Computed values

Cl occupying the oxygen site in a-InGaZnO4 cooled from the melt at 270 K/ps (O site, original bond lengths Ga–O 1.83 Å, Zn–O 2.02 Å, In–O 2.14 and 2.21 Å) was studied in DD-PBE0 (remark: a learned potential made the glass; not checked against measurements; one site in one model; includes a lasting rearrangement of the glass), where its charge-state transition level (+/-) under the CBM equals 0.03 eV.

Within DD-PBE0, a substitutional nitrogen impurity (N_O) in amorphous In2O3 (O site originally coordinated by three In atoms at 2.02, 2.10 and 2.16 Å) (remark: a learned potential made the glass; not checked against measurements, and a related check on crystals missed; one site in one model) is found to have a charge-state transition level (+/-) under the CBM of 0.46 eV and a charge-state transition level (+/-) referenced to the VBM of 2.29 eV.

Within r²SCAN, a single N-for-O substitution in an amorphous oxide with cation composition In:Ga:Zn = 3:1:2 (at an O site originally bonded to Zn at 1.94 Å, Ga at 1.95 Å, Zn at 2.06 Å, In at 2.24 Å) (remark: a learned potential made the glass; not checked against measurements, and a related check on crystals missed; the RPA puts such levels lower in energy; one site in one model; may include the glass's own relaxation) is found to have a charge-state transition level (+/-) under the CBM of 0.57 eV.

Within r²SCAN, an interstitial O2 molecule in amorphous In-Ga-Zn oxide (In:Ga:Zn = 2:1:3) (at a site beside a void where it rests at charge 0 as a triplet O2 molecule, with O bonded to Zn at 2.39 Å, and O bonded to Zn at 2.20 Å, Zn at 2.35 Å) (remark: a learned potential made the glass; not checked against measurements, and a related check on crystals missed; one site in one model) is found to have a charge-state transition level (0/2-) under the CBM of 0.39 eV, a charge-state transition level (0/-) under the CBM of 0.30 eV and a charge-state transition level (-/2-) under the CBM of 0.49 eV.

interstitial hydrogen in amorphous indium gallium zinc oxide (In:Ga:Zn = 10:1:1) (model 7 (177 atoms/cell)) was studied in r²SCAN (remark: a learned potential made the glass; not checked against measurements; the RPA puts such levels lower in energy), where its (+1/-1) transition level below the conduction band minimum (most stable site for each charge state, hydride only for charge -1) equals -1.21 eV.

Cl on O's site in amorphous In-Ga oxide (In:Ga = 1:1) (at an O site originally bonded to Ga at 1.84 Å, Ga at 1.84 Å, In at 2.18 Å) was studied in r²SCAN (remark: a learned potential made the glass; not checked against measurements; one site in one model; the ion has left its site, so it's more like an interstitial near a neutral vacancy), where its charge-state transition level (+/-) under the CBM equals -0.81 eV.

interstitial oxygen in amorphous indium gallium zinc oxide (In:Ga:Zn = 3:1:1) (at a site where it rests at charge 0 as a peroxide ion, with O bonded to Zn at 2.01 Å, Zn at 2.01 Å, Zn at 2.09 Å, and O bonded to Zn at 1.95 Å, In at 2.42 Å, Zn at 2.46 Å) was studied in DD-PBE0 (remark: a learned potential made the glass; not checked against measurements, and a related check on crystals missed; a single hole may be bound too weakly; one site in one model), where its charge-state transition level (0/-) under the CBM equals 0.64 eV, its charge-state transition level (-/2-) under the CBM equals 1.57 eV, its charge-state transition level (0/-) referenced to the VBM equals 2.54 eV and its charge-state transition level (-/2-) referenced to the VBM equals 1.61 eV.

Within HSE06, N on O's site in amorphous In-Ga oxide (In:Ga = 1:2) (mean over 3 sites with 3 Ga around the replaced O) (remark: a learned potential made the glass; not checked against measurements, and a related check on crystals missed; a single hole may be bound too weakly) is found to have a charge-state transition level (+/0) under the CBM of 1.03 eV, a charge-state transition level (0/-) under the CBM of 0.98 eV, a charge-state transition level (+/0) referenced to the VBM of 1.90 eV and a charge-state transition level (0/-) referenced to the VBM of 1.95 eV.

O vacancy in amorphous In–Zn–O with a cation ratio In:Zn of 1:3 (model 2 (153 atoms/cell)) was studied in HSE06 (remark: a learned potential made the glass; not checked against measurements; the RPA puts such levels lower in energy), where its (+2/0) charge transition level below the conduction band minimum, between the most stable site of each charge state equals -0.55 eV.

F-doped amorphous In-Ga-O (one F_O, In:Ga = 1:5) (O site originally coordinated by three Ga atoms at 1.83, 1.95 and 1.95 Å) was studied in HSE06 (relaxed in HSE06) (remark: a learned potential made the glass; not checked against measurements; one site in one model), where its charge-state transition level (+/-) under the CBM equals -0.57 eV.

interstitial O in amorphous Ga-Zn oxide (Ga:Zn = 1:5) (at a site where it rests at charge 0 as a peroxide ion, with O bonded to Zn at 1.93 Å, Zn at 2.08 Å, and O bonded to Zn at 1.94 Å, Zn at 1.98 Å) was studied in HSE06 (relaxed in HSE06) (remark: a learned potential made the glass; not checked against measurements, and a related check on crystals missed; one site in one model; includes a lasting rearrangement of the glass; a lower form of another sort isn't counted), where its charge-state transition level (-/2-) under the CBM equals 1.88 eV and its charge-state transition level (-/2-) referenced to the VBM equals 0.64 eV.

Within DD-PBE0, a self-trapped hole center in the peroxide configuration (q = +2) in amorphous In-Ga-Zn oxide (1:2:1 cation ratio) (VBM-site average) (remark: a learned potential made the glass; not checked against measurements, and a related check on crystals missed) is found to have a charge-state transition level (2+/0) under the CBM of 2.28 eV and a charge-state transition level (2+/0) referenced to the VBM of 1.51 eV.

F-doped amorphous In-Zn-O (one F_O, In:Zn = 1:1) (O site, first-shell In at 2.10, 2.14, 2.17 and 2.18 Å in the undefected cell) was studied in HISS (remark: a learned potential made the glass; not checked against measurements; one site in one model), where its charge-state transition level (+/-) under the CBM equals -0.97 eV.

oxygen vacancy in 1:1:4 amorphous In-Ga-Zn oxide (In:Ga:Zn cation ratio) (averaged over sites) was studied in HSE06 (relaxed in HSE06) (remark: a learned potential made the glass; not checked against measurements; the RPA puts such levels lower in energy; some of its traps are shallow in r2SCAN, and may ionise in a larger cell), where its charge-state transition level (2+/0) under the CBM equals 0.01 eV, its CTL (+2/0) depth from the CBM, including any downhill hop at each charge equals -0.12 eV and its +2/0 charge transition level below the conduction-band edge, without any site change between charge states equals 0.20 eV.

Within HSE06, F on O's site in amorphous Ga-Zn oxide (Ga:Zn = 2:1) (at an O site originally bonded to Ga at 1.85 Å, Ga at 1.92 Å, Zn at 2.20 Å, Zn at 2.24 Å) (remark: a learned potential made the glass; not checked against measurements; one site in one model; may include the glass's own relaxation; includes a lasting rearrangement of the glass) is found to have a charge-state transition level (+/-) under the CBM of -0.68 eV.

an O vacancy in amorphous In-Ga-Zn oxide (In:Ga:Zn = 4:2:3) (mean over samples) was studied in r²SCAN (remark: a learned potential made the glass; not checked against measurements; the RPA puts such levels lower in energy), where its (+2/0) charge transition level below the conduction band minimum, between the most stable site of each charge state equals -0.45 eV.